{"formula": "ordered PbZr0.5Ti0.5O3", "sg": "R3m, No. 160", "case": "N-on-O substitution, Wyckoff site 9b, coordinated by 1 Zr, 1 Ti and 1 Pb at an average distance of 2.19 Å", "xc": "DFT (r2SCAN)", "net atomic charge of N from Bader analysis, defect charge state +5 [e]": 0.35, "net atomic charge of N from Bader analysis, defect charge state +4 [e]": 0.03, "net atomic charge of N from Bader analysis, defect charge state -1 [e]": -1.57}
{"formula": "In4AsP3", "sg": "P-43m", "case": "N on P's site, an ordered alloy", "xc": "r²SCAN+rVV10", "net atomic charge of N from Bader analysis, defect charge state 0 [e]": -1.44}